First-principles data

At the DFT-r2SCAN level, Al2La6O [Fm-3m] shows a mean density of states in a window of roughly ±0.2 eV centred on E_F of 0.911 states/eV per atom. According to WC, WZrC [P-62m] has a mean density of states in a window of roughly ±0.2 eV centred on E_F of 0.737 states/eV per atom. According to TM, VSeCl [C2/m] has a mean density of states in a window of roughly ±0.2 eV centred on E_F of 0.791 states/eV per atom, an electron spin polarization in an energy window around E_F of 11.61 % and a maximum atom-resolved spin moment of 1.454 μ_B. According to r²SCAN+rVV10, L12 Rh3Ti has a mean density of states in a window of roughly ±0.2 eV centred on E_F of 0.870 states/eV per atom and an average Fermi velocity of 4.225 10⁵ m/s. At the DFT-HSE06 level, VZrB4 [Immm] shows a mean density of states in a window of roughly ±0.2 eV centred on E_F of 0.302 states/eV per atom. According to r²SCAN+rVV10, FePt2Ni [P4/mmm] has a mean density of states in a window of roughly ±0.2 eV centred on E_F of 0.598 states/eV per atom, an average Fermi velocity of 4.297 10⁵ m/s, an electron spin polarization in an energy window around E_F of -54.72 % and a maximum atom-resolved spin moment of 3.445 μ_B. According to DFT-HSE06, IrAl2 [Immm] has a mean density of states in a window of roughly ±0.2 eV centred on E_F of 0.135 states/eV per atom. At the DFT (LDA) level, GaPd7 [Fm-3m] (on the lattice of Pd7Sn) shows a mean density of states in a window of roughly ±0.2 eV centred on E_F of 1.462 states/eV per atom. At the DFT-PBEsol level, TiNb2Mo3 [Cmm2] shows a mean density of states in a window of roughly ±0.2 eV centred on E_F of 0.988 states/eV per atom, a G_H of 73.87 GPa, a Hill-averaged Young's modulus of 198.1 GPa, a Poisson's ratio (Hill) of 0.341, a longitudinal sound speed in the polycrystalline material of 5.843 km s⁻¹ and a speed of sound (shear waves, polycrystal) of 2.871 km s⁻¹. According to BEEF-vdW, 1T-TaSe2 (+1.6% uniaxial strain along [11-20], other dimensions held) has a mean density of states in a window of roughly ±0.2 eV centred on E_F of 0.585 states/eV per atom, an average Fermi velocity of 4.600 10⁵ m/s, a total energy per atom referenced to zero strain of 2.206 meV atom⁻¹ and a longitudinal stress in uniaxial tension (+) or compression (−) of 1.778 GPa. At the DFT-r2SCAN level, Sc6O [P-31m] (-4.5% uniaxial strain along [0001], other dimensions held) shows a mean density of states in a window of roughly ±0.2 eV centred on E_F of 1.314 states/eV per atom, a total energy per atom referenced to zero strain of 18.24 meV atom⁻¹ and a longitudinal stress in uniaxial tension (+) or compression (−) of -6.476 GPa. At the vdW-DF-cx level, Ta2ZrC [Cmmm] (+2% biaxial strain in the (001) plane) shows a mean density of states in a window of roughly ±0.2 eV centred on E_F of 0.541 states/eV per atom, an average Fermi velocity of 3.462 10⁵ m/s, a total energy per atom referenced to zero strain of 17.19 meV atom⁻¹ and a mean in-plane stress (negative in compression) of 8.286 GPa.